Calculations on BaSrMgB2S6 in Cm (-2% biaxial strain in the (100) plane) with r2SCANh yield a calculated Eg of 2.55 eV.

Calculations on CaLiP in P63/mmc with hybrid DFT (HSE06) yield a calculated Eg of 1.95 eV.

With DFT-PBEsol, we obtain for trigonal Zn2LuSrSi2 in P-3m1, #164 (lattice fixed to that of SrLaZn2Si2) a calculated Eg of 0.00 eV.

With DD-r2SCANH, we obtain for triclinic In2CdSeTe3 in P1, #1 a calculated Eg of 1.87 eV.

Calculations on orthorhombic SiH3Cl (silyl chloride) in Cmc21, #36 (at a pressure of 4 GPa) with PBEsol+D3(BJ)+SOC yield a calculated Eg of 4.30 eV.

With DFT (r2SCAN), we obtain for In2Ga2PSb3 in P3m1 (-1.6% uniaxial strain along [0001]) a calculated Eg of 0.00 eV.

Calculations on monoclinic AuCu5 in P2/m, #10 with DFT (r2SCAN) yield a calculated Eg of 0.00 eV.

With HSEsol, we obtain for tetragonal Co2NbMg in P4/mmm, #123 (lattice fixed to that of MgNbPt2) a calculated Eg of 0.00 eV.

Calculations on monoclinic WPtSn2S3Se5 in Pm, #6 with HISS+SOC yield a calculated Eg of 0.00 eV.

When Si0.5Ge0.5 (alloy, amorphous) is measured, the optical gap is 1.45 eV (film, hydrogenated a-Si,Ge:H, about 50 at.% Ge, glow discharge, Tauc plot). Calculations on wurtzite Si0.5Ge0.5 in P63mc, #186 ((0001) biaxial strain, ε = +2.4%) with hybrid DFT (HSE06) yield a calculated Eg of 0.69 eV.

Calculations on tetragonal B3N2P in I-4m2, #119 (at a pressure of 6 GPa) with DFT (r2SCAN) yield a calculated Eg of 1.57 eV.

When AgAlSe2 (chalcopyrite, I-42d) is measured, the band gap is 2.55 eV. With RS-DDH, we obtain for tetragonal AgAlSe2 (silver aluminum diselenide) in P42/m, #84 a calculated Eg of 3.87 eV.

With evGW0@PBEsol, we obtain for SrPb4Se2S3 in Immm a calculated Eg of 1.37 eV.

With hybrid DFT (HSE06), we obtain for monoclinic CdZn3Pd3Ba3Si2 in Cm, #8 a calculated Eg of 0.00 eV.

Calculations on tetragonal MnFeLaSi2 in I-4m2, #119 with PBEsol+SOC yield a calculated Eg of 0.00 eV.

Calculations on orthorhombic ordered In0.5Ga0.5BP2 in Amm2, #38 with hybrid DFT (HSE06) (remark: doubtful) yield a calculated Eg of 0.75 eV.